HSE06 gives V_Ti in tetragonal strontium titanium oxide [I4/mcm, tetragonal] (charge -1, spin 1/2, about C1 symmetry, nucleus: Sr with 12 O at 2.50 to 2.94 Å, 2.5 Å from the atom with the most spin) (remark: this charge is never the stable one; the state is in doubt; some of the distortion may be the host's own; the isotropic part lacks core polarization) a strontium-87 hyperfine tensor eigenvalue closest to zero of 0.23 MHz, a ⁸⁷Sr principal hyperfine coupling constant of intermediate magnitude of 1.35 MHz and a ⁸⁷Sr principal hyperfine coupling constant of largest magnitude of 1.47 MHz.